At the r2SCAN+rVV10 level, IrSBr in Pmmn, No. 59 shows a mh* (∥ b) of 0.072 m₀, a hole effective mass along [001] of 1.1 m₀ and an a-axis hole mass mh,a of 1.3 m₀.
According to r²SCAN, sodium lanthanum yttrium fluoride (Na2LaYF8) in I-4m2, No. 119 has a hole eff. mass (ab plane) of 4.5 m₀ and a hole effective mass along [001] of 2.7 m₀.